## θ-Al2O3 [C2/m, #12], Si-H pair (Si_Al–H_i), charge +1, spin 1/2, on the Al site with 4 O at a mean 1.77 Å, about C1 symmetry, nucleus: O with 1 Si at 1.70 Å and 3 Al at 2.01 to 2.13 Å, 2.15 Å from the atom with the most spin
r2SCAN on HSE06 geometries results
remark: this charge is never the stable one
CQ(¹⁷O): -3.50 MHz
spin density integrated over the atom's Voronoi cell: 0.047 electrons

## monoclinic HfO2, Lu-vacancy pair (LuHf–VO), charge 0, spin 1/2, on the O site with 3 Hf at a mean 2.08 Å, about C1 symmetry, nucleus: O with 3 Hf at 2.05 to 2.11 Å, 2.11 Å from the atom with the most spin
DD-PBE0 on HSE06 geometries results
remark: the sign means little, as η is near 1
CQ(¹⁷O): 1.32 MHz

## HfZrO4 [Pc], F on O's site next to F on O's site, polar orthorhombic phase, Hf and Zr in alternate (001) planes, charge -1, spin 1/2, on the O site with 1 Hf and 2 Zr at a mean 2.11 Å and the O site with 1 Hf and 2 Zr at a mean 2.11 Å, about C1 symmetry, nucleus: O with 2 Hf at 2.12 to 2.23 Å and 2 Zr at 2.12 to 2.26 Å, 3.85 Å from the atom with the most spin
r2SCAN on HSE06 geometries results
remark: this charge is never the stable one
CQ(¹⁷O): -1.58 MHz
spin density integrated over the atom's Voronoi cell: 0.059 electrons

## α-quartz SiO2 [P3221, #154], C-S pair (CSi–SO), charge +1, spin 1/2, about C1 symmetry, nucleus: O with 2 Si at 1.61 Å, 3.17 Å from the atom with the most spin
r2SCAN on HSE06 geometries results
CQ(¹⁷O): -5.08 MHz
spin density integrated over the atom's Voronoi cell: 0.021 electrons

## monoclinic ZrO2 [P21/c], Sc on Zr's site, charge +1, spin 1, about C1 symmetry, nucleus: O with 3 Zr at 2.05 to 2.22 Å, 4.08 Å from the atom with the most spin
r2SCAN on HSE06 geometries results
remark: a lower, rearranged state exists
CQ(¹⁷O): -2.19 MHz
spin density integrated over the atom's Voronoi cell: 0.117 electrons

## ZrSiO4 [I41/amd], vacancy of Zr, charge -1, spin 1/2, about C1 symmetry, nucleus: O with 1 Si at 1.63 Å and 2 Zr at 2.13 to 2.34 Å, 2.76 Å from the atom with the most spin
r2SCAN on HSE06 geometries results
remark: this charge is never the stable one; the state is in doubt; the sign means little, as η is near 1
CQ(¹⁷O): 2.58 MHz

## A-type La2O3, Mn incorporated on the La sublattice (MnLa), charge +1, spin 3/2, about Cs symmetry, nucleus: O with 1 Mn at 1.83 Å and 3 La at 2.54 to 2.61 Å, 1.83 Å from the atom with the most spin
r2SCAN on HSE06 geometries results
remark: this charge is never the stable one
CQ(¹⁷O): 1.48 MHz
spin density integrated over the atom's Voronoi cell: 0.087 electrons